Calculated properties

formula; case; functional; remark; rise in G at 25 °C evaluated between the same two points as the ωB97M-V barrier [kJ/mol]
the aqueous cleavage of the Y-O bond of Y(OH)2(H2O)-OSi(OH)3 (a cluster model of a silicate of Y) by H2O2 (keeping its O-O bond); 3 further explicit waters, etchant at 1 mol/L, a path on which the metal first binds the new group; B3LYP-D4/C-PCM; "this method missed its lab check; the metal has fewer neighbors than in many solids, so may react far more easily than its film; the metal may hold too few waters; ωB97M-V's barriers on metals are below measured ones; forms with a further bridge, which can be much lower, were left out"; 33.9
the aqueous cleavage of the W-O bond of WO2(OH)-OWO2OH (a cluster model of WO3) by HO2⁻ (keeping its O-O bond); 3 further explicit waters, etchant at 1 mol/L, a path on which the metal first binds the new group; B3LYP-D4/C-PCM; "this method missed its lab check; the metal has fewer neighbors than in many solids, so may react far more easily than its film; the metal may hold too few waters; ωB97M-V's barriers on metals are below measured ones; forms with a further bridge, which can be much lower, were left out"; 44.5
the aqueous cleavage of the In-N bond of In(NH2)2(NH3)-NHIn(NH2)2(NH3) (a cluster model of InN) by water; 3 further explicit waters, in pure water, hydrolysis; B3LYP-D4/C-PCM; "this method missed its lab check; the metal has fewer neighbors than in many solids, so may react far more easily than its film; the metal may hold too few waters; ωB97M-V's barriers on metals are below measured ones; forms with a further bridge, which can be much lower, were left out"; 43.9
wet-etch step in which HF in water breaks the Si-N bond of the SiBN cluster model SiF3-NHBH2; 3 further explicit waters, etchant at 1 mol/L, associative path; B3LYP-D4/C-PCM; "this method missed its lab check; ωB97M-V's Si-N barriers are far below those from measured etch rates"; 46.5
aqueous cleavage of the Si-Sb bond of SiF3-SbH2 (a cluster model of antimony-doped silicon) by water; 3 further explicit waters, in pure water, associative path; B3LYP-D4/C-PCM; this method missed its lab check; 67.8
neutral Si–O bond hydrolysis in Si(OSiH3)F2–OSiH3 (SiO2 cluster model) in water; 1 further explicit water, in pure water, associative path; B3LYP-D4/C-PCM; this method missed its lab check; 77.7
the aqueous cleavage of the Ge-Ge bond of Ge(OH)F2-GeH3 (a cluster model of germanium) by water; 3 further explicit waters, in pure water, associative path; B3LYP-D4/C-PCM; "this method missed its lab check; ωB97M-V's barriers for Ge and SiGe are far above those from measured etch rates"; 198.1
cleavage of the SiF2-Si back bond (the Si-Si bond) by aqueous OH⁻ and N(CH3)4⁺ on an edge of a ten-atom Si cluster capped with H, representing a Si(100) face; 3 further explicit waters, etchant at 1 mol/L, its parts already together, associative path; B3LYP-D4/C-PCM; "this method missed its lab check; rough, as its top isn't a saddle"; 39.7